formula & space group & system & functional & average lattice thermal conductivity at 300 K for a grain size of 50 nm (BTE, r2SCAN, atomic mass of one element modified) [W/(m K)] \\
\hline
AgCuInGaTe4 & I-4 & temperature: 300, grain: 50, mass of: Cu, mass: 107.9 & Boltzmann equation in r²SCAN, with Cu's mass set to 107.9 & 1.15 \\